PBE0-D3(BJ) gives the gas-phase reaction HfCl3(StBu) → HfCl3 + StBu a Hf-S distance to the leaving ligand in the reactant of 2.375 Å, a total Wiberg-Mayer bond order to the leaving ligand of 1.17, a relaxed force constant of the bond that breaks of 219 N/m, a Bader charge on the leaving ligand in the reactant of -0.48 e and an electronic dissociation energy to unrelaxed fragments of 409 kJ/mol.